Simulation summary

AlCoCu6(11-20) surface [R-3m, rhombohedral], t_film = 10.1 Å; HSE06 (remark: doubtful); spin polarisation of the electronic states near the Fermi level: -7.29 %
Pd3V2(110) surface [I4/mmm, tetragonal], t_film = 7.6 Å; r²SCAN (remark: doubtful); spin polarisation of the electronic states near the Fermi level: -1.06 %; max. atomic spin moment ms: 2.217 Bohr magnetons
CaCoH6Li, (110) surface slab, thickness of about 9 Å, with substitution of the outermost H by Cl; vdW-DF2 (remark: doubtful); spin polarisation of the electronic states near the Fermi level: 36.01 %; max. atomic spin moment ms: 0.521 Bohr magnetons
Te4V [P4/nbm, tetragonal], ultrathin sheet, 1 monolayer; HSE06+D3(BJ) (remark: doubtful); spin polarisation of the electronic states near the Fermi level: 13.03 %